{"formula": "α-alumina", "sg": "R-3c", "case": "Ge-on-Al substitution complexed with a N-on-O substitution, charge 0, atom: Al with 1 N at 1.85 Å and 5 O at 1.87 to 2.00 Å, 1.9 Å from the defect", "xc": "HSE06 ΔSCF on r²SCAN geometries", "remark": "such values missed their lab check, which had only other elements", "ΔEB(Al 2p) relative to the perfect crystal [eV]": -0.59}
{"formula": "aluminum nitride (AlN)", "case": "N-on-Al antisite, charge 0, atom: Al with 4 N at 1.80 to 1.91 Å, 4.0 Å from the defect", "xc": "PBEsol ΔSCF on r²SCAN geometries", "remark": "such values missed their lab check, which had only other elements", "ΔEB(Al 2p) relative to the perfect crystal [eV]": -0.65}
{"formula": "amorphous InGaZnO4 capped with amorphous Al2O3", "case": "Al atom (bonded to 5 O at 1.79 to 1.93 Å; 5.3 Å into the amorphous Al2O3 from the interface) in a stack", "xc": "r²SCAN ΔSCF on HSE06 geometries", "remark": "atoms' shifts narrowly missed their lab check; one small model of the interface; the frozen core made Al's shifts 12% off in test molecules", "Al 2p core-level shift with respect to the mean binding energy in the a-Al2O3 interior [eV]": 0.00}
{"formula": "amorphous InGaZn4O7 capped with amorphous Al2O3", "case": "Al atom (bonded to 5 O at 1.80 to 2.10 Å; 4.1 Å from the defect's centre; 3.1 Å into the amorphous Al2O3 from the interface) at an O vacancy with added 2 H (charge +4; 0.3 Å into the amorphous InGaZn4O7 from the interface) in a stack", "xc": "HSE06 ΔSCF", "remark": "atoms' shifts narrowly missed their lab check; one small model of the interface; includes a wider rearrangement of the stack; atoms move off their sites; the passivant doesn't stay bonded at the defect; the frozen core made Al's shifts 12% off in test molecules", "EB − ⟨EB⟩ for Al 2p (average taken inside the amorphous Al2O3 without the defect) [eV]": 2.04}
{"formula": "amorphous Al2O3 on amorphous SiO2", "case": "Al atom (bonded to 4 O at 1.70 to 1.85 Å; 4.4 Å from the defect's centre; 1.2 Å into the amorphous Al2O3 from the interface) at interstitial H (charge +1; 0.4 Å into the amorphous Al2O3 from the interface) in a stack", "xc": "HSE06 ΔSCF", "remark": "atoms' shifts narrowly missed their lab check; one small model of the interface; the frozen core made Al's shifts 12% off in test molecules", "EB − ⟨EB⟩ for Al 2p (average taken inside the amorphous Al2O3 without the defect) [eV]": 0.70}
{"formula": "a-Al2O3 between two TiN(001) contacts (5.2 extra O/nm²)", "case": "Al atom (bonded to 5 O at 1.78 to 2.09 Å; 2.1 Å from the defect's centre; 3.8 Å into the amorphous Al2O3 from the electrode's outer plane) at interstitial H (2.5 Å into the amorphous Al2O3 from the electrode's outer plane) in a stack", "xc": "r²SCAN ΔSCF", "remark": "atoms' shifts narrowly missed their lab check; one small model of the interface; the stack has a lower, rebuilt form; the shift's zero is unsure by a few tenths of an eV; the frozen core made Al's shifts 12% off in test molecules", "Al 2p core-level shift (CLS) referenced to the average binding energy 3 to 5.5 Å from the metal in amorphous Al2O3 with the defect absent [eV]": 0.28}